Compound & Space group & Method & Share of the lattice thermal conductivity that is tunnelling between modes at 300 K by the Boltzmann equation in r2SCAN+U [%] & Lattice thermal conductivity in its worst direction at 300 K by the Boltzmann equation in r2SCAN+U [W/(m K)] & Ratio of the best direction's lattice thermal conductivity to the worst's at 300 K by the Boltzmann equation in r2SCAN+U & Mean width of the phonons, as a share of their frequency, at 300 K by the Boltzmann equation in r2SCAN+U [%] & Share of the heat-carrying phonons' scattering that is by four-phonon collisions at 300 K by the Boltzmann equation in r2SCAN+U [%] & Lattice thermal conductivity in its best direction at 300 K by the Boltzmann equation in r2SCAN+U [W/(m K)] \\
\hline
AlWO$_{4}$ & C2/m & r2SCAN+U & 1 & 18.78 & 2.35 & 0.9 & 2 & 44.16 \\